formula  symmetry  system  functional  remark  result  experimental value
V4IBr7  P3m1  -  r2SCAN+D3(BJ)  not the ground state  net magnetization 1.00 μB per atom  -
MgTiZr<sub>2</sub>  P4/mmm  -  hybrid DFT (HSE06)  -  calculated band gap 0.00 eV  -
Ga<sub>2</sub>InP<sub>3</sub>  P3m1  (0001) biaxial strain, ε = -1.6%  DFT (r2SCAN)  -  strain along the (0001) plane normal 0.741 %  -
La<sub>2</sub>PSe  P4/mmm  -  r2SCAN+D3(BJ)  -  atomic volume 27.7 Å³/atom  -
GeSe<sub>2</sub>Sn  Cm  -  vdW-DF-cx  -  atomic volume 25.4 Å³/atom  -
AgCuGa2SeSTe2  P1  -  DFT (LDA)  -  atomic volume 24.1 Å³/atom  -
Ge<sub>3</sub>Pt<sub>6</sub>Si  C2/m  uniaxially strained by +0.8% along [100]  hybrid DFT (HSE06)  -  density of electronic states g(E) within roughly 0.2 eV on either side of the Fermi level 0.298 states/eV per atom; strain energy 0.440 meV/atom; axial stress under uniaxial loading (tensile positive) 1.107 GPa  -
GeSi<sub>3</sub>Zr<sub>8</sub>  P422  -  hybrid DFT (HSE06)  -  ΔH<sub>f</sub> -0.87 eV/atom  -
AlGaN<sub>3</sub>Sc  Imm2  -  DFT-PBEsol  -  ΔH<sub>f</sub> -1.15 eV/atom  -
Al<sub>5</sub>AsPSb<sub>3</sub>  R3m  -  v2-sregTM  -  conduction-band effective mass 0.16 m_e  -
Sc2InN  P63/mmc  -  vdW-DF2  -  density of electronic states g(E) within roughly 0.2 eV on either side of the Fermi level 0.567 states/eV per atom  -
BiCs<sub>2</sub>ScTe<sub>4</sub>  P2/m  -  hybrid DFT (HSE06)  -  atomic volume 38.6 Å³/atom  -
Cd<sub>3</sub>Mg<sub>2</sub>S<sub>4</sub>Te  R3m  -  hybrid DFT (HSE06)  -  calculated band gap 1.28 eV  -
AlB<sub>5</sub>N<sub>6</sub>  P3m1  -  DFT-PBEsol  -  atomic volume 6.6 Å³/atom  -
chalcopyrite CuGaSe2  I-42d  -  hybrid DFT (HSE06)  -  calculated band gap 1.38 eV  band gap 1.68 eV (chalcopyrite, 300 K)
Mg<sub>2</sub>N<sub>2</sub>Ni  C2/m  (001) biaxial strain, ε = -1.5%  vdW-DF-cx  doubtful: it relaxed to a cell whose proportions differ from the given one's by over 8%  atomic volume 11.7 Å³/atom  -
CdSe<sub>7</sub>Y<sub>4</sub>  Cm  -  DFT (r2SCAN)  -  ΔH<sub>f</sub> -1.92 eV/atom  -
wurtzite beryllia  -  -  PET-OMAD-S (machine-learned potential)  -  isotropic average of the lattice thermal conductivity tensor at 300 K 336.3 W/m·K; lattice contribution to the thermal conductivity normal to the c axis at 300 K 334.3 W/m·K; κ<sub>L</sub> along the c axis at 300 K 340.2 W/m·K; orientation-averaged phonon thermal conductivity at 300 K for isotopically pure material 343.0 W/m·K  thermal conductivity 220 W/(m K), thermal conductivity 370 W/(m K) (bromellite, in the basal plane), thermal conductivity 2.2 W/(cm K) (ceramic, 99.5% BeO)
GeSc<sub>2</sub>SiTi<sub>2</sub>  Imma  -  DFT (LDA)  doubtful: it includes the strain energy of another functional's geometry  ΔH<sub>f</sub> -0.75 eV/atom  -
In<sub>2</sub>N<sub>4</sub>SnZn  I-4  -  DFT (LDA)  -  ΔH<sub>f</sub> -0.23 eV/atom  -
Cu2TiTe3  Imm2  -  SevenNet-0 (machine-learned potential)  -  G<sub>VRH</sub> 7.62 GPa; Young's modulus (Voigt–Reuss–Hill average) 21.55 GPa; polycrystalline Poisson's ratio ν (Hill average) 0.414; longitudinal wave speed c<sub>L</sub> in a polycrystal 3.055 km s⁻¹; S-wave velocity of the polycrystalline material 1.172 km s⁻¹; elastic-constant Debye temperature T<sub>D</sub> 130.6 K  -
In2Al2PSb3  P-4m2  -  DFT (r2SCAN)  -  ΔH<sub>f</sub> -0.26 eV/atom  -
YLuV2Se8  I-4  -0.75% biaxial strain in the (001) plane  DFT-PBEsol  without LO-TO splitting  ω<sub>max</sub>(Γ) 345 cm-1  -
GaAsS4  I-4  at 1.5 GPa  DFT (r2SCAN)  -  calculated lowest direct band-gap energy E<sub>dir</sub> 2.418 eV  -